DFT results

Within r2SCAN+rVV10, Ca2P in I4/mmm is found to have a resistivity times mean free path along worst axis of 567 ×10⁻¹⁶ Ω m².
orthorhombic Tb₄Ni₁₃C₄ in Cmmm was studied in r2SCAN, where its resistivity times mean free path along worst axis equals 29.4 ×10⁻¹⁶ Ω m².
tetragonal Mn₃Ni₁₂Ag in P4/mmm was studied in r2SCAN, where its resistivity times mean free path along worst axis equals 14.4 ×10⁻¹⁶ Ω m² and its spin polarisation of current equals 55 %.
Within r2SCAN, hexagonal BaIr₃Ge₂ in P6/mmm is found to have a resistivity times mean free path along worst axis of 36.5 ×10⁻¹⁶ Ω m².
Within r2SCAN, tetragonal Pd₂Pt₆Ga in P4₂/mnm is found to have a resistivity times mean free path along worst axis of 10.2 ×10⁻¹⁶ Ω m².
tetragonal Ca₂Rh₄Ga₃Sn in P4̄m2 was studied in r2SCAN, where its resistivity times mean free path along worst axis equals 25.9 ×10⁻¹⁶ Ω m².
Within r2SCAN, Fe5Al2SiB2 in Pm is found to have a resistivity times mean free path along worst axis of 63.0 ×10⁻¹⁶ Ω m² and a spin polarisation of current of -2 %.
Within r2SCAN, La6PdIn3 in P21/m is found to have a resistivity times mean free path along worst axis of 46.1 ×10⁻¹⁶ Ω m².
tetragonal Fe₃Pt₂ in I4/mmm was studied in r2SCAN, where its resistivity times mean free path along worst axis equals 18.7 ×10⁻¹⁶ Ω m² and its spin polarisation of current equals 66 %.
tetragonal ErNi₂Si₂ in I4/mmm was studied in r2SCAN, where its resistivity times mean free path along worst axis equals 11.6 ×10⁻¹⁶ Ω m².
Pt5Bi2 in C2/c was studied in r2SCAN, where its resistivity times mean free path along worst axis equals 22.4 ×10⁻¹⁶ Ω m².
hexagonal YZr₅ in P6̄2m was studied in r2SCAN, where its resistivity times mean free path along worst axis equals 26.7 ×10⁻¹⁶ Ω m².
orthorhombic Mg₂Pd₈Sb in Immm was studied in r2SCAN, where its resistivity times mean free path along worst axis equals 20.2 ×10⁻¹⁶ Ω m².
BaMg2PdGa in P4/mmm was studied in r2SCAN, where its resistivity times mean free path along worst axis equals 38.6 ×10⁻¹⁶ Ω m² and its spin polarisation of current equals 24 %.
hexagonal Li₂CuAs in P6₃/mmc was studied in r2SCAN, where its resistivity times mean free path along worst axis equals 166 ×10⁻¹⁶ Ω m².
orthorhombic Hf₅C₄N in Immm was studied in r2SCAN, where its resistivity times mean free path along worst axis equals 26.6 ×10⁻¹⁶ Ω m².